[DD-r2SCAN] monoclinic hafnium(IV) oxide (P2_1/c), Mg incorporated on the Hf sublattice complexed with interstitial Cu, most favourable atomic arrangement for each defect charge (remark: not checked against measurements): lowest principal value of the elastic dipole tensor for q = -1, EF = E_VBM (positive = expansive) = 2.4 eV, P2 (principal elastic dipole components ordered P1 ≤ P2 ≤ P3, positive = expansive), q = -1, EF = E_VBM = 5.4 eV, elastic dipole tensor, max. principal value (q = -1, EF at VBM, > 0 for expansion) = 10.6 eV
[r2SCAN meta-GGA] α-aluminum(III) oxide (R-3c), Cl incorporated on the O sublattice complexed with the O vacancy, most favourable atomic arrangement for each defect charge (remark: not checked against measurements): lowest principal value of the elastic dipole tensor for q = +1, EF = E_VBM (positive = expansive) = 9.7 eV, P2 (principal elastic dipole components ordered P1 ≤ P2 ≤ P3, positive = expansive), q = +1, EF = E_VBM = 14.3 eV, elastic dipole tensor, max. principal value (q = +1, EF at VBM, > 0 for expansion) = 25.8 eV
[HSE06 hybrid DFT] 4H-carborundum, B incorporated on the C sublattice complexed with B incorporated on the C sublattice, most favourable atomic arrangement for each defect charge (remark: not checked against measurements): lowest principal value of the elastic dipole tensor for q = -1, EF = E_VBM (positive = expansive) = 4.0 eV, P2 (principal elastic dipole components ordered P1 ≤ P2 ≤ P3, positive = expansive), q = -1, EF = E_VBM = 17.2 eV, elastic dipole tensor, max. principal value (q = -1, EF at VBM, > 0 for expansion) = 20.9 eV
[r2SCAN meta-GGA] elemental silicon, substitutional As complexed with substitutional As, most favourable atomic arrangement for each defect charge (remark: the pair may not be bound): lowest principal value of the elastic dipole tensor for q = +1, EF = E_VBM (positive = expansive) = 0.8 eV, P2 (principal elastic dipole components ordered P1 ≤ P2 ≤ P3, positive = expansive), q = +1, EF = E_VBM = 0.8 eV, elastic dipole tensor, max. principal value (q = +1, EF at VBM, > 0 for expansion) = 9.8 eV
[r2SCAN meta-GGA] wurtzite AlN (P63mc), Zn on Al's site, in its lowest form at each charge (remark: not checked against measurements): lowest principal value of the elastic dipole tensor for q = -1, EF = E_VBM (positive = expansive) = -0.5 eV, P2 (principal elastic dipole components ordered P1 ≤ P2 ≤ P3, positive = expansive), q = -1, EF = E_VBM = 8.5 eV, elastic dipole tensor, max. principal value (q = -1, EF at VBM, > 0 for expansion) = 8.5 eV
[HSE06 hybrid DFT] monoclinic ZrO2 (P21/c), C on O's site next to C on O's site, in its lowest form at each charge (remark: not checked against measurements): lowest principal value of the elastic dipole tensor for q = +2, EF = E_VBM (positive = expansive) = 2.1 eV, P2 (principal elastic dipole components ordered P1 ≤ P2 ≤ P3, positive = expansive), q = +2, EF = E_VBM = 4.3 eV, elastic dipole tensor, max. principal value (q = +2, EF at VBM, > 0 for expansion) = 9.7 eV
[DD-r2SCAN] wurtzite GaN (P63mc), interstitial H next to interstitial H, in its lowest form at each charge (remark: the pair may not be bound; not checked against measurements): lowest principal value of the elastic dipole tensor for q = +2, EF = E_VBM (positive = expansive) = 12.3 eV, P2 (principal elastic dipole components ordered P1 ≤ P2 ≤ P3, positive = expansive), q = +2, EF = E_VBM = 16.8 eV, elastic dipole tensor, max. principal value (q = +2, EF at VBM, > 0 for expansion) = 17.4 eV
[r2SCAN meta-GGA] indium gallium zinc oxide (P2/m), Sc incorporated on the Ga sublattice, cation-ordered structure, lowest-energy configuration for each charge state (remark: not checked against measurements): lowest principal value of the force dipole tensor at defect charge q = 0 (positive when it dilates the crystal) = 5.1 eV, median of the three elastic dipole tensor eigenvalues for the defect with charge 0 (positive when the crystal tends to expand) = 7.0 eV, largest principal value of the elastic dipole tensor in charge state 0 (positive for lattice expansion) = 7.2 eV
[DD-r2SCAN] quartz (silicon(IV) oxide) (P3_221), Mg incorporated on the Si sublattice complexed with the O vacancy, most favourable atomic arrangement for each defect charge (remark: not checked against measurements): lowest principal value of the elastic dipole tensor for q = -2, EF = E_VBM (positive = expansive) = -2.8 eV, P2 (principal elastic dipole components ordered P1 ≤ P2 ≤ P3, positive = expansive), q = -2, EF = E_VBM = 4.0 eV, elastic dipole tensor, max. principal value (q = -2, EF at VBM, > 0 for expansion) = 6.5 eV